## Sr2MgIr4Ge3 (P-4m2), Zn substituting for Mg, 1 in 4
MACE-MPA-0 (machine-learned potential) results
substitutional energy: 0.17 eV